| Formula | Symmetry | Functional | Remark | net magnetic moment μ [Bohr magnetons per atom] | experiment |
|---|---|---|---|---|---|
| AlCdGaTe4 | I-4, no. 82 | r2SCAN | - | 0.0 | - |
| EuGeO3 | Pm-3m, no. 221 | r2SCAN | the magnetic order is undecided | 1.4 | - |
| AuGe6Tb2 | Cm, no. 8 | r2SCAN | 4f moments left out | 0.0 | - |
| Al2CuN4Nb | I-4, no. 82 | r2SCANh | - | 0.0 | - |
| BaBiF6 | C2 | r2SCAN+rVV10 | - | 0.0 | - |
| sphene (calcium titanium silicate) | C2/c, no. 15 | PBE | - | 0.0 | - |
| Fe6Zn2CN | Amm2 | r2SCAN | - | 0.0 | - |
| Th2S3-type titanium(III) oxide | - | r2SCAN | - | 0.0 | - |
| TaV3C4 | Pm-3m | r2SCAN | - | 0.0 | - |
| RhO(OH) (rhodium oxyhydroxide) | P212121, no. 19 | r2SCAN+D4 | - | 0.0 | - |
| LiZr3Te6 | R-3 | r2SCAN+rVV10 | - | 0.0 | - |
| LiIO4 (lithium periodate) | P21/c, no. 14 | r2SCAN | - | 0.0 | - |
| Al3Ga2Li5O10 | P-1, no. 2 | r2SCAN | - | 0.0 | - |
| Ag2Ge2O7Zr | P-1, no. 2 | r2SCAN | - | 0.0 | - |
| LuTaC2 | R-3m | r2SCAN | - | 0.0 | - |
| AuCl4PdRb | P21/c, no. 14 | r2SCAN+rVV10 | - | 0.0 | - |
| half-Heusler CoMnSb | - | PBE | - | 1.0 | saturation moment per atom 1.33 μB (C1b) |
| Mn5PtGa2O12 | Immm | r2SCAN | the magnetic order is undecided | 0.5 | - |
| Co5O8 | F-43m | r2SCAN | - | 0.4 | - |
| rock-salt neptunium monotelluride | - | r2SCAN+rVV10 | - | 0.0 | - |
| Al9Mn8Si7 | P4mm, no. 99 | r2SCAN | the magnetic order is undecided | 0.0 | - |
| PtRb2 | Fm-3m, no. 225 | HSE06 | - | 0.0 | - |
| Cu3MnO4 | Pmma, no. 51 | r2SCAN | the magnetic order is undecided | 0.0 | - |
| CoMnSb2 | P-3m1, no. 164 | r2SCAN+rVV10 | - | 1.1 | - |
| O4RhSb | Pnc2, no. 30 | r2SCAN | - | 0.0 | - |
| AgBa2O3 | Immm, no. 71 | r2SCAN | - | 0.0 | - |
| NiB (nickel monoboride) | I4/mmm, no. 139 | r2SCAN | - | 0.0 | - |
| B6La2Ni5Os2 | C2/m, no. 12 | PBE | - | 0.0 | - |
| LiNbO3-type ZnSnO3 | R3c | r2SCAN+rVV10 | - | 0.0 | - |
| MnSCl | Pmmn | PBE | - | 0.0 | - |
| Cl6TiTl2 | Fm-3m, no. 225 | r2SCAN+rVV10 | - | 0.0 | - |
| B2C3Th3 | P2/m, no. 10 | r2SCAN | - | 0.0 | - |